formula	theory	remark	Co-C bond length in the transition state (breaking bond) [Å]	transition-state imaginary-mode wavenumber with immobile slab atoms, sign dropped [cm^-1]	total net Bader charge of the adsorbed species in the TS geometry [e]	zero-point energy correction to the forward activation energy [eV]
the reaction Co(CH3C(O)CC(CH3)O)* → Co* + CH3C(O)CC(CH3)O* on Co/Si-terminated CoSi2(110)	rev-vdW-DF2	the barrier may be too low, as DFT didn't follow the whole path	2.70	10	-1.59	0.02